{"compound": "Sn2TiO4", "space_group": "P4_2/mbc", "method": "DFT (PBEsol)", "remark": "without LO-TO splitting", "highest optical phonon frequency at Γ [cm-1]": 639}